Calculated properties

We ran PBEsol on the (100) surface of SrAuP (space group I41md) (8.5 Å film) and found that its E_vac − EF is 3.18 eV.
When a (010) slab of cobalt aluminum silicide CoAl2Si2 (space group C2/m) (7.3 Å thick film) is calculated with vdW-DF3-opt1, the E_vac − EF is 4.85 eV.
When the (0001) surface of Ni3Fe (space group P63/mmc) (8.0 Å film) is calculated with r²SCAN+rVV10, the E_vac − EF is 5.18 eV.
When a (100) slab of Ni2AuZn intermetallic (space group Pmmn) (8.5 Å thick film) is calculated with PBEsol (remark: doubtful: the cells may differ in a second way, such as a distortion that only some of them made, so their differences needn't come from the stated change), the E_vac − EF is 5.08 eV.
When a (100) slab of strontium palladium germanide SrPd2Ge2 (space group I4/mmm) (4.4 Å thick film) is calculated with optB88-vdW, the E_vac − EF is 3.81 eV.
When the (100) surface of SrTaIr2Al (space group I-4m2) (6.3 Å film) is calculated with PBEsol, the E_vac − EF is 3.92 eV.
We ran HSE06 on a (10-10) slab of Ca2YGa6 intermetallic (space group P6/mmm) (12.7 Å thick film) and found that its E_vac − EF is 4.16 eV.
We ran rev-vdW-DF2 on a (101) slab of Pt3Ga intermetallic (space group I4/mcm) (4.5 Å thick film) (remark: doubtful: the cells may differ in a second way, such as a distortion that only some of them made, so their differences needn't come from the stated change) and found that its E_vac − EF is 5.52 eV.
We ran PBEsol on a (110) slab of ScHf3Pt2 intermetallic (space group Pmc21) (7.9 Å thick film) and found that its E_vac − EF is 3.39 eV.
When the (100) surface of MgPd8 (space group I4/mmm) (8.2 Å film) is calculated with r²SCAN+SOC, the E_vac − EF is 4.59 eV.
We ran PBEsol on the (11-20) surface of ScZrP2 (space group R-3m) (7.4 Å film) and found that its E_vac − EF is 4.07 eV.
When a (110) slab of nickel selenide NiSe2 (space group I41/amd) (9.7 Å thick film) is calculated with HISS, the E_vac − EF is 5.48 eV.
When the (100) surface of LaAuGaAl2 (space group Imm2) (4.3 Å film) is calculated with LDA, the E_vac − EF is 4.29 eV.
We ran HSEsol on the (101) surface of Ba3Mg2Zn (space group P4/mmm) (11.7 Å film) and found that its E_vac − EF is 2.61 eV.
When a (110) slab of TiMnFePt intermetallic (space group F-43m) (4.2 Å thick film) is calculated with PBEsol+SOC (remark: doubtful), the E_vac − EF is 4.41 eV.
We ran HISS on a (110) slab of Mn2CoZn intermetallic (space group P4mm) (4.0 Å thick film) (remark: doubtful) and found that its E_vac − EF is 4.13 eV.